Calculated properties

1. SiSn (space group Pnnm), (001) surface, 10.6 Å film, hydrogen-capped: HSE06 film thickness t between the outermost non-hydrogen atom centers 8.444 angstrom, d_min (non-H atoms only) 2.336 angstrom
2. Si (space group C2/m), (010) face, 7.7-Å-thick slab passivated with hydrogen: HSE06 film thickness t between the outermost non-hydrogen atom centers 5.881 angstrom, d_min (non-H atoms only) 2.326 angstrom
3. GeSi (space group C2), (100) face, 12.3-Å-thick slab passivated with hydrogen: HSE06 film thickness t between the outermost non-hydrogen atom centers 11.54 angstrom, d_min (non-H atoms only) 2.338 angstrom
4. Ge2Si3Sn (space group I-4m2), (100) face, 6.0-Å-thick slab passivated with hydrogen: HSE06 film thickness t between the outermost non-hydrogen atom centers 4.122 angstrom, d_min (non-H atoms only) 2.350 angstrom